Computed values

1. OH-terminated α-cristobalite SiO2(101) bearing 4.9 single Si–OH groups per square nanometer, O atom (in C2H6ClO3Si; bonded to 2 O) of the adsorbed product of the step O-SiMe2Cl* + O3 → O-SiMeCl(OOOMe)* (earlier: SiMe2Cl2 binds at O-H and loses Cl as HCl), at a coverage of 0.61/nm²: r2SCAN+rVV10 (remark: the product may have lower forms) shortest O-O bond distance 1.42 Å, largest bonded O–O distance 1.46 Å, vertical distance above the highest heavy atom of the adsorbate-free surface 2.3 Å